We ran DFT-HSE06 on a F(C)-Si(C) pair in 4H-carborundum [P6_3mc] (4H polytype, charge 0, spin 1/2, on the quasi-cubic site of C and the quasi-cubic site of C, about C1 symmetry, nucleus: Si with 4 Si at 2.17 to 2.21 Å, part of the defect, 3.51 Å from the atom with the most spin) (remark: the isotropic part lacks core polarization) and found that its ²⁹Si a_iso is -12.6 MHz and its anisotropic part b of the silicon-29 hyperfine interaction (where A∥ = a + 2b) is -2.05 MHz. We ran DFT-r2SCAN on Bi migration by the vacancy mechanism in TiN [Fm-3m] (on Ti's site, paired with a vacancy of Ti) (remark: not checked against measurements; activation energies built on it missed their lab check) and found that its 3D migration barrier is 3.60 eV and its highest saddle-point energy for solute jumps, relative to the most stable solute–vacancy pair is 2.28 eV. We ran optB88-vdW//rev-vdW-DF2 on CNC(CH3)NC* dissociation to CNC(CH2)NC* + H* at the (111) surface of nickel (remark: not checked against measurements) and found that its Δ_rE for separately adsorbed species is 0.65 eV. When a Si(Ga)-F(i) pair in wurtzite gallium mononitride [P6_3mc] (charge 0, Cs symmetry, local vibrational mode: the 7th highest of 10 found about its light atoms, shared by the defect's F and Si, in a phonon gap) is calculated with DFT-r2SCAN (remark: further local modes may be missing), the KE(defect F)/KE(mode) is 0.30, the KE(defect Si)/KE(mode) is 0.24, the fraction of the mode's kinetic energy on one N atom 1.84 Å from the defect Si atom is 0.12, the fraction of the mode's kinetic energy on one N atom 1.85 Å from the defect Si atom is 0.06, the proportion of the vibrational mode's kinetic energy carried by an N neighbour 1.83 Å away from the Si of the defect (greater share of 2 such neighbours) is 0.04 and the kinetic energy distribution (KED) fraction for the more weakly contributing of 2 N atoms located 1.83 Å from the defect Si is 0.04. We ran PBEsol on r2SCAN geometries on the recoil ejection of W from the surface of pristine W(110) after an uptake of 4.7 Cl atoms nm⁻² (kick along the outward normal to the W atom, which has 10 W-W and 2 W-Cl bonds to the surface and lies 1.83 Å below the highest atom, 0.85 nm² cell at 0 K) (remark: the same calculation in r2SCAN missed its lab check on differences between elements' cohesive energies; the free atom's calculated spin isn't the real one's) and found that its single-point removal energy of neutral W with no geometry optimization is 10.76 eV. We ran DFT-r2SCAN on interstitial F in amorphous In-Ga-Zn oxide (In:Ga:Zn = 4:1:1) (mean over sites) (remark: a learned potential made the glass; not checked against measurements; a lower hop is often missed; one hop doesn't show how mobile it is) and found that its lowest energy barrier for one F jump between sites at charge state -1 is 0.98 eV. We ran r2SCAN-D4/SMD//B3LYP-D4 on Si–Si bond cleavage in the silicon cluster model SiH(OH)2-SiH3 by OH⁻ in the presence of N(CH3)4⁺ in aqueous solution (3 further explicit waters, etchant at 1 mol/L, its parts already together, associative path) (remark: this method missed its lab check) and found that its ΔG of the reactant complex vs. separated reactants (25 °C) is -28.0 kJ mol⁻¹, its G(first intermediate, adduct) − G(separated reactants) at 25 °C is 4.8 kJ mol⁻¹, its ΔG(TS2, Si–Si cleavage) vs. separated reactants at 25 °C is 11.0 kJ mol⁻¹, its relative Gibbs energy ΔG of INT2 (bond cleaved, incoming group bound to the central atom, 25 °C, separated reactants as zero) is -33.7 kJ mol⁻¹, its free energy of the H-transfer transition state TS3 relative to the isolated reactants at 25 °C is -36.9 kJ mol⁻¹ and its Gibbs energy ΔG of the post-reactive complex relative to the reactants at infinite separation (25 °C) is -128.6 kJ mol⁻¹. We ran DFT-PBEsol on an anatase-type TiO2–GeO2 superlattice with (100) stacking (2 and 1 cation planes in turn, stress-free, space group Imma, the ideal anatase cell's axes) (remark: not checked against measurements) and found that its a is 3.728 Å, its cell parameter along the b axis is 3.774 Å, its lattice parameter c is 9.464 Å and its volume per f.u. is 33.29 Å3. When an O atom (neighbours Ga at 1.78 Å (which has 4 O), In at 2.12 Å (5 O), In at 2.12 Å (6 O); 2.34 Å from the defect) at interstitial H (charge -1; as H on metal; nearest metals Ga at 1.6 Å, In at 2.3 Å, Zn at 2.7 Å, In at 2.8 Å and In at 3.3 Å) in amorphous In-Ga-Zn oxide (In:Ga:Zn = 3:2:1) is calculated with HSE06 ΔSCF on r2SCAN geometries (remark: not checked against measurements; a learned potential made the glass; usually not the lowest form at this charge; without the cell's charged background, about 0.2 eV higher per unit of positive charge), the O 1s core-level binding energy shift relative to the O average in the defect-free film is 0.11 eV. When in-plane diffusion of W in the Σ3 (111)/[1-10] symmetric tilt GB of BCC Mo is calculated with DFT-PBEsol (remark: the same calculation in r2SCAN missed its lab check), the sum of migration energy along [1-10] and any defect formation energy is 2.42 eV, the sum of migration energy along [11-2] and any defect formation energy is 2.42 eV, the minimum activation energy over directions, referenced to bulk diffusion is -2.05 eV and the activation enthalpy of s·δ·D_gb relative to volume diffusion, lowest-energy direction is -2.05 eV. When the reaction Si-N + HCl → Si-Cl + H-N of one molecule with one Si-N bond in Si-rich a-SiN:H with 13 at.% H (Si52N56H16 model) (at one 1.75 Å bond picked as typical, with the attacked Si bonded to 1 H and 3 N, and the leaving N to 3 Si at angles of 108° and 133° to the bond) is calculated with r2SCAN+rVV10 (remark: the glass is a bond-switching model; the highest of 2 saddles), the theoretical zone-center band gap of the transition-state supercell is 2.61 eV. When Sr and Sn co-doped wurtzite AlN (8.33% and 8.33% of cation sites, respectively) (stress-free, one quasi-random Al40Sr4Sn4N48 cell, lowest unconstrained path found for polarization reversal in 48 formula units) is calculated with DFT (LDA) (remark: not checked against measurements), the polarization switching barrier is 73.5 meV per formula unit. We ran r2SCAN on r2SCAN+rVV10 geometries on a surface Si atom (bonded to 3 N, and to N of the adsorbate; 0.2 Å below the adsorbate-free surface's top heavy atom) beside reacted SiH3(NMe2) (split into C2H8NSi (on N and Si) and H (on Si)) on β-Si3N4 (0001) surface without adsorbates (coverage 0.67 per nm²) (remark: the surface is metastable, as it has a lower form; other products may be lower) and found that its Bader charge on Si in the ground state is 3.02 e and its final-state Bader charge of Si, including the core-hole charge is 2.88 e. We ran DFT-r2SCAN on an O atom (bonded to 2 Ga and 1 Zn; 3.96 Å from the defect) at interstitial H (charge -1; as a hydroxyl; nearest metals Ga at 2.4 Å, Ga at 2.6 Å, Ga at 2.8 Å, Ga at 2.9 Å and Ga at 3.1 Å) in a-GaZnO (Ga:Zn = 2:1) (remark: such values missed their lab check; a learned potential made the glass; metals trap two of the electrons) and found that its ¹⁷O C_Q is 6.87 MHz and its asymmetry parameter η of the electric field gradient tensor is 0.36. We ran DFT-HSE06 on a Co(Si) center in sinoite (disilicon dinitride oxide) (net spin 5 μB at charge 0 and 4 μB at charge -1) (remark: such values missed their lab check) and found that its emission FWHM at 0 K for electron capture in charge state 0 is 0.55 eV. We ran r2SCAN-D4/SMD//B3LYP-D4 on the aqueous oxidation of the Ge-Si bond of Ge(OH)-Si at a corner of a ten-atom cage cut from silicon and capped with H, as on a (111) face, with Si elsewhere (a cluster model of SiGe) by H2O2 (3 further explicit waters, etchant at 1 mol/L, multistep oxidation) (remark: this method missed its lab check; ωB97M-V's barriers for Ge and SiGe are far above those from measured etch rates) and found that its effective activation Gibbs energy at 25 °C (maximum rise above the lowest preceding minimum, reactants included) is 74.1 kJ mol⁻¹ and its per-bond log10 TST rate (rate in s⁻¹) for 1 M etchant at T = 25 °C is -0.2.